First-principles data

1. bare Ge(111), with adatoms and rest atoms (2×2), recoil ejection of Ge from the surface, kick along the outward normal to the Ge atom, which has 3 Ge-Ge bonds to the surface and lies 0.73 Å below the highest atom, 1.66 nm² cell at 0 K: r2SCAN meta-GGA mean length of its Ge-Ge bonds to the surface (before the kick) 2.48 Å